Computed values

amorphous SiO2 with 4.1 OH per nm², reaction O-H* + Mo(PhEt)2 → O-Mo(PhEt)(PhEt·H)* (Mo(PhEt)2 = bis(ethylbenzene)molybdenum) at a full inhibitor layer of butylphosphonic acid (bound by BuPO3H2 + OH* → PC4H10O3* + H2O; 3.4 per nm²), less one molecule per cell,, 1.45 nm² cell, gas at 10 Pa | transition-state theory on HSE06-D3(BJ)//r2SCAN+rVV10 (remark: not checked against measurements; a spectator ligand has slipped on or left its metal; an unconfirmed saddle; one patch of a glass that a learned potential made; the slab has a lower form; with estimated vibrations) | Arrhenius activation energy of the reaction from the adsorbed state (250 °C) 3.25 eV | log10 of the rate constant of the reaction from the adsorbed state in s⁻¹ (250 °C) -18.5 | log10 of the reverse rate constant in s⁻¹ (250 °C) -5.4 | log10 of the reaction probability per collision (250 °C) -29.0